formula; system; theory; remark; result
gaseous Si(CH2SiMe3)(OMe)3; name: trimethoxy(trimethylsilylmethyl)silane; binary-encounter-Bethe (BEB) theory on Hartree-Fock orbitals with an ωB97M-V threshold; this method missed its lab check; total electron ionization (EI) cross-section maximum 29.2 Å²
gaseous ZrF4(NMe3); name: tetrafluoro(trimethylamine)zirconium; binary-encounter-Bethe (BEB) theory on G0W0 levels//ωB97X-D3(BJ); not checked against measurements; "total electron ionization (EI) cross-section maximum 18.9 Å²; E(σ_max) for electron-impact ionization 96 eV"
gaseous GeF4(thf); name: tetrafluoro(tetrahydrofuran)germanium; binary-encounter-Bethe (BEB) theory on Hartree-Fock orbitals with an ωB97M-V threshold; this method missed its lab check; total electron ionization (EI) cross-section maximum 16.0 Å²
gaseous NbO(NH2); name: amidooxoniobium; binary-encounter-Bethe (BEB) theory on G0W0 levels//ωB97X-D3(BJ); not checked against measurements; "total electron ionization (EI) cross-section maximum 10.4 Å²; E(σ_max) for electron-impact ionization 73 eV"
gaseous CoCp(CO)(NMe3); name: carbonyl(cyclopentadienyl)(trimethylamine)cobalt; binary-encounter-Bethe (BEB) theory on Hartree-Fock orbitals with an ωB97M-V threshold; "not checked against measurements; a ground state's spin is unsure"; "total electron ionization (EI) cross-section maximum 26.0 Å²; E(σ_max) for electron-impact ionization 84 eV"
gaseous S(NEt2)2; name: bis(diethylamido)sulfur; binary-encounter-Bethe (BEB) theory on G0W0 levels//ωB97X-D3(BJ); this method missed its lab check; total electron ionization (EI) cross-section maximum 32.9 Å²
gaseous Ga(AsH3); name: (arsine)gallium; binary-encounter-Bethe (BEB) theory on Hartree-Fock orbitals with an ωB97M-V threshold; this method missed its lab check; total electron ionization (EI) cross-section maximum 9.90 Å²
gaseous WF5(SH); name: pentafluoro(sulfanyl)tungsten; binary-encounter-Bethe (BEB) theory on G0W0 levels//ωB97X-D3(BJ); not checked against measurements; "total electron ionization (EI) cross-section maximum 13.3 Å²; E(σ_max) for electron-impact ionization 101 eV"
gaseous Se(NH2)(NHtBu); name: amido(tert-butylamido)selenium; binary-encounter-Bethe (BEB) theory on Hartree-Fock orbitals with an ωB97M-V threshold; this method missed its lab check; total electron ionization (EI) cross-section maximum 19.1 Å²
gaseous tBuNHNH2; name: tert-butylhydrazine; binary-encounter-Bethe (BEB) theory on G0W0 levels//ωB97X-D3(BJ); this method missed its lab check; total electron ionization (EI) cross-section maximum 17.3 Å²
gaseous MoCpF2; name: (cyclopentadienyl)difluoromolybdenum; binary-encounter-Bethe (BEB) theory on G0W0 levels//ωB97X-D3(BJ); "not checked against measurements; a ground state's spin is unsure"; "total electron ionization (EI) cross-section maximum 18.8 Å²; E(σ_max) for electron-impact ionization 83 eV"
gaseous AsCl; name: arsenic monochloride; binary-encounter-Bethe (BEB) theory on Hartree-Fock orbitals with an ωB97M-V threshold; this method missed its lab check; total electron ionization (EI) cross-section maximum 7.29 Å²
gaseous MnCl(CO)5; name: pentacarbonylchloromanganese; binary-encounter-Bethe (BEB) theory on G0W0 levels//ωB97X-D3(BJ); not checked against measurements; "total electron ionization (EI) cross-section maximum 21.8 Å²; E(σ_max) for electron-impact ionization 92 eV"
gaseous GaH(NH2); name: amidohydridogallium; binary-encounter-Bethe (BEB) theory on Hartree-Fock orbitals with an ωB97M-V threshold; this method missed its lab check; total electron ionization (EI) cross-section maximum 6.20 Å²
gaseous ZnCl2(NHMe2); name: dichloro(dimethylamine)zinc; binary-encounter-Bethe (BEB) theory on Hartree-Fock orbitals with an ωB97M-V threshold; this method missed its lab check; total electron ionization (EI) cross-section maximum 16.6 Å²
gaseous C3H6; name: propene; binary-encounter-Bethe (BEB) theory on G0W0 levels//ωB97X-D3(BJ); this method missed its lab check; total electron ionization (EI) cross-section maximum 8.34 Å²